F at the Σ3(110) twist GB in bcc Mo (interstitial solute, 2.37×10¹⁴ atoms/cm²) was studied in r²SCAN, where its minimum F–Mo separation equals 2.08 angstrom, its net Bader charge of the F solute atom equals -0.84 e and its normal expansion relative to the clean grain boundary equals 0.16 angstrom.